At the r2SCAN level, LiNbSO (C2/m, #12) shows an average distance from O to its 6 nearest neighbors of 2.317 Å and an average distance from S to its 6 nearest neighbors of 2.460 Å.